Simulation summary

GGA-PBEsol gives copper-site lithium (Li_Cu) in orthorhombic SrCu2O3 (space group Cmmm) (substituted fraction x = 1/12) a density of states within about 0.4 eV of the Fermi level of 0.295 states/eV per atom.
r²SCAN gives YNiIn2 (space group Cmcm) a density of states within about 0.4 eV of the Fermi level of 0.440 states/eV per atom, a shear modulus (Hill average) of 46.06 GPa, a Young's modulus (Hill average) of 117.8 GPa, a Poisson's ratio (Hill average) of 0.279, a longitudinal speed of sound in a polycrystal of 4.446 km/s and a transverse speed of sound in a polycrystal of 2.461 km/s.
r²SCAN gives a sheet of Ta2CS2 a density of states within about 0.4 eV of the Fermi level of 0.255 states/eV per atom.
N12 predicts that Ag substituting for Ni in FePt2Ni (space group P4/mmm) (1 in 8) has a density of states within about 0.4 eV of the Fermi level of 1.040 states/eV per atom, a spin polarisation near the Fermi level of -53.55 %, a net spin moment of the cell of 35.18 μB and a largest spin moment on one atom of 2.982 μB.
GGA-PBEsol gives a neutral lanthanum-site vacancy (V_La) in triclinic La2Y3ScTe6 (space group P-1) (calculated in a cell of 36 atoms) a density of states within about 0.4 eV of the Fermi level of 0.632 states/eV per atom.
r²SCAN predicts that a neutral palladium-site vacancy (V_Pd) (site 4 of 4) in tetragonal Pd9AuSn2 (space group P4/mmm) (calculated in a cell of 24 atoms) has a density of states within about 0.4 eV of the Fermi level of 0.671 states/eV per atom.
HSE gives nickel-site bismuth (Bi_Ni) in tetragonal NiRh2S4 (space group I4_1/amd) (substituted fraction x = 1/4) a density of states within about 0.4 eV of the Fermi level of 0.306 states/eV per atom.
r²SCAN predicts that Ag3Sn (space group Cmcm) (remark: doubtful) has a density of states within about 0.4 eV of the Fermi level of 0.289 states/eV per atom.